First-principles data

A Cl atom (bonded to Hf, and to Ta of the surface) of intact adsorbed HfCl4 on Ta<sub>2</sub>O<sub>5</sub> (amorphous, 4.7 surface OH per nm²) (coverage 0.79 per nm²) was studied in r2SCAN ΔSCF on r2SCAN+rVV10 geometries (remark: its lab check passed, but had no case like this; one small patch, and a learned potential made the glass; the surface is metastable, as it has a lower form), where its E<sub>B</sub>(Cl 2p3/2) (adsorbate-free surface E<sub>vac</sub> = 0, calibrated to one experimental line) equals 203.32 eV.

Within HSE06 hybrid DFT, a substitutional C impurity at the Ge site (CGe) in Ge<sub>4</sub>SeS<sub>3</sub> (space group #2) (an ordered alloy, on the 2i site with 2 S + 1 Se neighbours at a mean 2.47 Å) is found to have a nearest-neighbour C–S distance, charge state +2 of 1.69 angstrom, a carbon displacement from the lattice site in the +2 charge state of 1.13 angstrom, a nearest-neighbour C–S distance, charge state +1 of 1.74 angstrom, a carbon displacement from the lattice site in the +1 charge state of 1.07 angstrom, a nearest-neighbour C–S distance, charge state 0 of 1.74 angstrom and a carbon displacement from the lattice site in the 0 charge state of 1.12 angstrom.

A C atom (in CH2Zn; bonded to 2 H and Zn) of the adsorbed product of the step O-ZnMe* + H → O-Zn(CH2)* + H2 (earlier: ZnMe2 binds at O-H and loses Me as CH4) on α-cristobalite SiO2(101) with 4.9 single silanols per nm² (coverage 0.61 per nm²) was studied in r2SCAN+rVV10 (remark: the product may have lower forms), where its bonded C–H distance equals 1.09 angstrom, its bonded C–Zn distance equals 1.87 angstrom and its vertical position with respect to the top non-H surface atom prior to adsorption equals 2.4 angstrom.

Within r2SCAN meta-GGA, a substitutional P atom complexed with a substitutional Sn atom (PGe–SnGe) in Ge (germanium) (at the measured lattice, charge +1, C3v symmetry, local vibrational mode: the 2nd highest of 2) is found to have a harmonic frequency of 340 cm⁻¹ and a harmonic vibrational frequency (64-site supercell, single k-point) of 342 cm⁻¹.

BP (F-43m) with Te on 1.56% of the P sites (6.7×10²⁰ cm⁻³) (periodic array of neutral dopants, at the undoped r2SCAN lattice, no spin-orbit coupling) was studied in TASK on r2SCAN geometries (remark: the same calculation in HSE06 missed its lab check), where its rigid-band conductivity effective mass of the pure host at the same free-electron density equals 0.352 m_0 and its unscreened intraband plasma energy ħω_p of the dopant-free host with the Fermi level rigidly shifted to the same electron density equals 1.62 eV.

A substitutional Ca impurity at the Al site complexed with a substitutional Zr impurity at the Al site (CaAl–ZrAl) in AlN (aluminum nitride) (in its lowest form at each charge) was studied in DD-r2SCAN (remark: not checked against measurements), where its minimum principal component of the elastic dipole tensor for q = 0 (positive = expansive) equals 20.5 eV, its intermediate eigenvalue of the elastic dipole tensor in charge state 0 (positive for lattice expansion) equals 32.8 eV and its largest eigenvalue of the defect force-dipole tensor at charge 0 (positive when the defect expands the lattice) equals 33.0 eV.

Within transition-state theory on r2SCAN+rVV10, the reaction O-Si(OEt)3* + H2O → O-Si(OH)(OEt)2* + EtOH (co-reactant's ligand exchange; following O-H* + Si(OEt)4 → O-Si(OEt)3* + EtOH; the grafted Si is bonded to one O of the surface) on α-Al<sub>2</sub>O<sub>3</sub>(0001) hydroxylated to 15.3 bridging OH/nm² (1.37 nm² cell) (remark: this method missed its lab check on barriers) is found to have a log10 of the number of barrier crossings per second per free site from the gas at 1 Torr and 100 °C of -11.7, a log10 of the number of barrier crossings per second per free site from the gas at 1 Torr and 200 °C of -9.1, a log10 of the number of barrier crossings per second per free site from the gas at 1 Torr and 300 °C of -7.3, a log10 of the number of barrier crossings per second per free site from the gas at 1 Torr and 400 °C of -6.1, a log10 of the rate constant (s⁻¹) for reaction from the adsorbed state at 100 °C of -9.5 and a log10 of the rate constant (s⁻¹) for reaction from the adsorbed state at 200 °C of -5.2.

Within harmonic transition-state theory on r2SCAN+rVV10//rev-vdW-DF2, the reaction RuOF4* → RuOF3* + F* on Ru(0001) precovered with 9.8 O per nm² (1.02 nm² cell) (remark: the same calculation in rev-vdW-DF2 missed its lab check on clean surfaces' barriers; the layer rearranges into a higher form than its reference, and a lower one may exist; the barrier may be too high, as the path starts above the reactants' lowest state; the path may rise further; only an estimate, as no saddle converged; may be too fast, as any rise to the separated fragments isn't counted) is found to have a log10 of the forward rate coefficient in s⁻¹ at 200 °C of 7.1, a log10 of the forward rate coefficient in s⁻¹ at 300 °C of 8.1 and a log10 of the forward rate coefficient in s⁻¹ at 400 °C of 8.8.

The ligand transfer F* + Hacac → acac* + HF, which hands acac to a top Li atom (originally bonded to 5 F) on LiF(100) (1.18 nm² cell) was studied in r2SCAN+rVV10 (remark: the saddle may be that of another motion), where its zero-point energy contribution to the activation energy from the adsorbed state equals -0.01 eV and its zero-point energy correction to the transition-state energy, relative to the separated reactants equals -0.01 eV.

CoH(PF<sub>3</sub>)<sub>3</sub>(a) → Co(PF<sub>3</sub>)<sub>3</sub>(a) + H(a) on the Co(0001) facet was studied in optB88-vdW//rev-vdW-DF2 (remark: this method puts whole depositions too far uphill; a bond is so stretched that an adsorbate may be little more than its pieces; a ligand is bound by another atom than usual), where its reaction energy with each species adsorbed separately equals -0.18 eV.

Within RPBE + transition-state theory with a kT/h prefactor, O-vacancy defect near the interface of an amorphous La<sub>2</sub>O<sub>3</sub> film on amorphous SiO<sub>2</sub> (1.2 Å into the amorphous SiO2 from interface 1, total charge 0, reaction: Si-Si + H2 → Si-H + H-Si) (remark: one path at one site in one model; may include a change elsewhere in the stack; not checked against measurements) is found to have a lg(k<sub>f</sub>/s⁻¹), ZPE-corrected, at 125 °C of -15.7, a lg(k<sub>f</sub>/s⁻¹), ZPE-corrected, at 400 °C of -3.8, a log10(k<sub>rev</sub>/s⁻¹) with zero-point energy correction at 125 °C of -13.6 and a log10(k<sub>rev</sub>/s⁻¹) with zero-point energy correction at 400 °C of -2.5.

Within B3LYP-D4/C-PCM, the third saddle point on the path by which water, aided by NH<sub>3</sub>, cleaves the Si–N bond of the silicon nitride model compound Si(NHSiH<sub>3</sub>)(OH)<sub>2</sub>-NHSiH<sub>3</sub> in aqueous solution (3 further explicit waters, etchant at 1 mol/L, associative path; at this point: Si-N breaks) is found to have a d(Si–N) for the bond to the leaving group of 2.372 angstrom and a magnitude of the imaginary wavenumber of 112 cm⁻¹.

Within ωB97M-V/C-PCM//B3LYP-D4, the aqueous cleavage of the Si-O bond of SiF3-OSi(OSiH3)3 (a cluster model of SiO2) by water (helped by H3PO4) (3 further explicit waters, etchant at 1 mol/L, associative path) (remark: this method missed its lab check; no saddle was found, so a constrained structure stands in for it) is found to have a first transition-state free energy referenced to the reactants at infinite separation (silicon–oxygen bond formation, 25 °C) of 39.8 kJ mol⁻¹.

Within HISS, a C-on-Si antisite complexed with a Si vacancy (CSi–VSi) in 4H-silicon carbide (on the hexagonal site of Si and the quasi-cubic site of Si, net spin 0 μB at charge 0 and 1 μB at charge -1, in a metastable form at charge -1) (remark: the spin is unsure; may be a broken-symmetry spin state) is found to have a ΔQ (0/-1) of 0.93 amu^½ Å and a largest atom displacement on changing charge state, 0/-1 of 0.13 angstrom.

Within ωB97M-V/SMD//B3LYP-D4, the second intermediate in the aqueous cleavage of the Si-O bond of Si(OH)F2-OSiH3 (a cluster model of SiO2) by water (2 further explicit waters, in pure water, associative path; at this point: adduct) is found to have a Si–O(leaving group) Wiberg bond index of 0.40, an IAO charge on the central Si atom of 1.98 e and an IAO charge q(O) of the leaving atom of -0.85 e.

Within HSE06 on r2SCAN geometries, an O atom (bonded to 1 In and 2 Ga; 2.70 Å from the defect) at an O vacancy holding two H (charge +2; as one H on metal and a hydroxyl; the missing O was bonded to 2 Ga and 1 Zn; nearest metals Ga at 1.6 Å, Zn at 2.7 Å, Ga at 2.8 Å, Ga at 2.8 Å and Ga at 3.1 Å) in amorphous In-Ga-Zn oxide (In:Ga:Zn = 1:2:1) (remark: such values missed their lab check; a learned potential made the glass) is found to have a nuclear quadrupole coupling constant C_Q of ¹⁷O of 5.62 MHz.

Within optB86b-vdW on r2SCAN geometries, Co diffusion by exchange with a vacancy in TiSi (titanium monosilicide) (space group #62) (on Ti's site, paired with a vacancy of Ti, axes b < c < a) (remark: the same calculation in r2SCAN missed its lab check) is found to have an activation energy of diffusion at a fixed vacancy concentration of 2.73 eV.

Li on Ga's site next to Si on Ga's site in β-Ga2O3 (space group C2/m) (charge +1, spin 1, on the Ga site with 4 O at a mean 1.84 Å and the Ga site with 4 O at a mean 1.84 Å, about C1 symmetry, nucleus: Ga with 4 O at 1.82 to 1.90 Å, 3.52 Å from the atom with the most spin) was studied in r2SCAN on HSE06 geometries (remark: the isotropic part lacks core polarization; in a test radical the isotropic part was over 25% off the all-electron value), where its A<sub>iso</sub>(⁶⁹Ga) equals -40.7 MHz and its ⁶⁹Ga anisotropic hyperfine parameter b (A∥ = a + 2b) equals 0.74 MHz.

Within RPBE on r2SCAN+rVV10 geometries, a (001)-oriented ferroelectric PbZr<sub>0.5</sub>Ti<sub>0.5</sub>O<sub>3</sub> film (P4mm) sandwiched between short-circuited TiN(001) electrodes (16 cation planes thick, ending in (Zr,Ti)O2 below and PbO above, ordered alloy, rock-salt TiN strained to fit the film, abrupt single-domain model, polarized away from the top interface) (remark: the same calculation in HSE06 missed its lab check; the electrode is strained by up to 5.5%; sensitive to spin; carriers spilled into the film in r2SCAN+rVV10, so barriers and fields reflect a pinned band edge, not the interface; electrons in the film probably pin an interface's barrier) is found to have an electron SBH at the interface on the tail side of the polarization vector of 0.05 eV, an n-type Schottky barrier with polarisation pointing towards the interface of -0.27 eV, a hole injection barrier at the electrode from which the polarization points away of 2.44 eV and a hole Schottky barrier height with polarization pointing toward the interface of 2.76 eV.

Within HSE06 (relaxed in HSE06) + transition-state theory with r2SCAN prefactors, interstitial H in amorphous In-Ge oxide (In:Ge = 5:1) (155-atom sample no. 2) (remark: a learned potential made the glass; the activation energy is too high, to judge by measurements on In-Ga-Zn oxides; corrected for the glass's own relaxation) is found to have an activation energy for defect diffusion (charge +1, 100–400 °C) of 1.32 eV and a log10 D<sub>0</sub> (cm²/s), q = +1, 100–400 °C of -1.9.

Within r2SCAN+rVV10, a shorted capacitor of wurtzite Al0.67Sc0.33N (0001) on Mo(110) and under W(110) (8 cation planes thick, ordered alloy with zigzag chains of the rarer cation, bcc Mo and bcc W strained to fit the film, abrupt single-domain model, polarized away from the top interface) (remark: not checked against measurements) is found to have an out-of-plane electric field in the film (negative when opposite to the polarization) of 2.6 MV/cm.

Within optB88-vdW//rev-vdW-DF2, bond scission in MoCl<sub>5</sub>* yielding MoCl<sub>4</sub>* + Cl* on Si-terminated Mo<sub>3</sub>Si(110) after adsorption of an additional 8.9 Si atoms nm⁻² (1.35 nm² cell) (remark: this method puts whole depositions too far uphill; it may split as it lands) is found to have a reaction energy with each species adsorbed separately of -0.33 eV.

Within r2SCAN-D4/SMD//B3LYP-D4, the reaction of Si(NH<sub>2</sub>)<sub>3</sub>(NHSiF<sub>3</sub>) with H<sub>3</sub>PO<sub>4</sub> in aqueous solution to form Si(NH<sub>2</sub>)<sub>4</sub> and SiF<sub>3</sub>(OP(O)(OH)<sub>2</sub>) (undissociated molecules at 1 mol/L in pure water, no explicit solvent) (remark: checked against only a few measurements) is found to have a free energy of reaction ΔG<sub>r</sub> (T = 25 °C) of 3.3 kJ mol⁻¹.

Within LAK on r2SCAN geometries, an H atom (neighbours Ga at 1.63 Å (which has 2 O), In at 2.14 Å (5 O), In at 2.43 Å (5 O); nearest O at 2.57 and 2.63 Å) at an O vacancy holding one H (charge 0; as H on metal; the missing O was bonded to 3 In and 1 Ga; nearest metals Ga at 1.7 Å, In at 2.2 Å, In at 2.7 Å, In at 2.8 Å and Ga at 3.5 Å) in indium gallium oxide (amorphous, 1 In per 1 Ga) (remark: not checked against measurements; a learned potential made the glass; this form is never the stable one in HSE06) is found to have an A<sub>iso</sub>(¹H) of 125 MHz, a ¹H hyperfine coupling tensor principal component (smallest in magnitude) of 120 MHz, a ¹H hyperfine coupling tensor principal component (intermediate in magnitude) of 123 MHz and a largest-magnitude principal value of the ¹H hyperfine tensor of 133 MHz.

Within rev-vdW-DF2, CH<sub>3</sub>C(CH)CH<sub>2</sub>* on Al/Cu-terminated η2-CuAl(001), Miller indices in the b < c < a setting (remark: this method missed its lab check) is found to have a formation energy with CH<sub>4</sub>(g) and H<sub>2</sub>(g) as reference states of 2.97 eV.

the dissociation of adsorbed RhF<sub>6</sub> into adsorbed RhF<sub>5</sub> and adsorbed F on the Si-terminated (011) surface of MnP-type RhSi (b < a < c setting) precovered with 12.6 H per nm² (1.58 nm² cell) was studied in harmonic transition-state theory on optB88-vdW//rev-vdW-DF2 (remark: the same calculation in rev-vdW-DF2 missed its lab check on clean surfaces' barriers; any barrier to entering the layer is left out; may be too fast, as any rise to the separated fragments isn't counted), where its log10(s<sub>r</sub>) at 300 °C, with s<sub>r</sub> the reactive sticking coefficient without blocking by the layer equals 0.0.

Within HSE06 (relaxed in HSE06) + transition-state theory with r2SCAN prefactors, a single O<sub>2</sub> molecule in an interstitial position in amorphous 1:2 Ga-Zn oxide (mean over sites beside voids) (remark: a learned potential made the glass; not checked against measurements; it may sooner change its charge at most sites; a lower hop is often missed; one hop doesn't show how mobile it is) is found to have a log10 of the lowest-energy-barrier O<sub>2</sub> hop rate per second at 100 °C (charge 0) of -8.7, a log10 of the lowest-energy-barrier O<sub>2</sub> hop rate per second at 250 °C (charge 0) of -2.8 and a log10 of the lowest-energy-barrier O<sub>2</sub> hop rate per second at 400 °C (charge 0) of 0.4.

Within DFT (PBEsol), the band of the In-O stretch of O bonded to Ga, In and Sn (mixed with the Sn-O stretch of O bonded to Ga, In and Sn; one mode per cell) at the reacting site before the step O-SnMe3* + H2O → O-SnMe2(OH)* + CH4 (earlier: SnMe4 binds at O-H and loses Me as CH4) on a-InGaZnO<sub>4</sub> terminated by OH at an areal density of 6.9 nm⁻² (1.2 nm² cell) (remark: not checked against measurements; one small patch, and a learned potential made the glass) is found to have an out-of-plane IR intensity per cell of 4.5 km/mol.

Within RPBE//r2SCAN+rVV10, the reaction Hf* + 4 F* + HI(g) → Hf vacancy + HfF3I(g) + HF(g) at a top Hf atom (originally bonded to 6 F) on HfOF<sub>2</sub> (amorphous) (1.39 nm² cell) (remark: r2SCAN+rVV10 missed its lab check on which materials etch; one site of one small amorphous model) is found to have an overall reaction energy per removed atom of 1.11 eV.

A Si atom (bonded to 2 O at 1.63 to 1.71 Å, 1 N at 1.76 Å and 1 Si at 2.56 Å; 1.4 Å from the defect's centre; 2.0 Å into the amorphous SiO2 from the electrode's outer plane) at an O vacancy (2.0 Å into the amorphous SiO2 from the electrode's outer plane) in a stack of TiN(001)/a-SiO<sub>2</sub>/TiN(001) stack with 1.7 extra O atoms per nm² was studied in LAK ΔSCF on r2SCAN geometries (remark: atoms' shifts narrowly missed their lab check; one small model of the interface; the frozen core made Si's shifts 12% too large in test molecules), where its defect-induced shift in the Si 2p binding energy of the same atom equals -0.80 eV.

An O atom (bonded to 1 In and 2 Ga; 2.55 Å from the defect) at an O vacancy with one H 5.5 Å away (charge +1; as H on metal; the missing O was bonded to 1 In and 2 Ga; the metals nearest to the vacant site are Ga at 1.8 Å, Ga at 2.1 Å, In at 2.3 Å, Ga at 2.8 Å and Ga at 3.3 Å) in a-InGaZnO (In:Ga:Zn = 2:3:1) was studied in r2SCAN meta-GGA (remark: not checked against measurements; a learned potential made the glass; without the cell's charged background, about 0.2 eV higher per unit of positive charge; with the core hole its sign may differ), where its initial-state contribution to the O 1s binding energy shift from the average over O atoms in the defect-free film equals 0.03 eV and its initial-state O 1s core-level binding energy shift relative to the same atom in the defect-free structure equals 0.41 eV.

Within HSE06 at r2SCAN's lattice, a Sc vacancy complexed with an interstitial H atom (V<sub>Sc</sub>–H<sub>i</sub>) in cubic scandia (space group #206) (charge 0, C1 symmetry, local vibrational mode: the 2nd highest of 4, a bend or wag of H across its bond to O) is found to have a harmonic frequency of 920 cm⁻¹.